[r2SCAN+D3(BJ)] monoclinic In₂Al₅PAs₆ in Cm: calculated smallest direct gap = 1.703 eV
[DFT (r2SCAN)] ZrSSe, sheet: calculated smallest direct gap = 1.603 eV
[HSE06@PBE] orthorhombic SnSi₄C₅ in Imm2: calculated smallest direct gap = 1.840 eV
[HSE06@PBE] GeSi3O8 in Cmmm, +3% biaxial strain in the (010) plane: calculated smallest direct gap = 4.814 eV
[DFT (LDA)] rhombohedral BaSc₂SnO₆ in R32, at 4 GPa: calculated smallest direct gap = 1.282 eV
[HSE06@PBE] LaLuTa2O8 in C2, +2% biaxial strain in the (001) plane: calculated smallest direct gap = 6.022 eV
[HSE06@PBE] marcasite-type RuTe₂ in Pnnm, +2.4% uniaxial strain along [100]: calculated smallest direct gap = 1.557 eV
[r2SCANh] orthorhombic GaInAsSb in Pmm2, +6.75% shear strain between [100] and [010]: calculated smallest direct gap = 0.405 eV